We ran r²SCAN on MgB2C2 (space group Cmce) and found that its formation energy from the elements is -0.23 eV atom⁻¹. Experimentally, MgO (periclase) has a formation enthalpy of -143.81 kcal/mol (single crystal, 298.15 K, macrocrystal). When h-MgO (space group P63/mmc) is calculated with HSE06, the formation energy from the elements is -2.75 eV atom⁻¹. When LiBaP (space group P4/nmm) is calculated with HSE06, the formation energy from the elements is -1.05 eV atom⁻¹. We ran HSEsol on Al3TeS2 (space group Cm) and found that its formation energy from the elements is -0.81 eV atom⁻¹. When AlPaBr8 (space group Pm) is calculated with r²SCAN, the formation energy from the elements is -1.45 eV atom⁻¹. When AlGaGeN4Zn (space group P2_1) is calculated with r²SCAN, the formation energy from the elements is -0.71 eV atom⁻¹. We ran r²SCAN on NaMgZnBeScSe5 (space group Pm) and found that its formation energy from the elements is -1.34 eV atom⁻¹. When O5Sc3Sr (space group Cmcm) is calculated with r²SCAN, the formation energy from the elements is -3.52 eV atom⁻¹.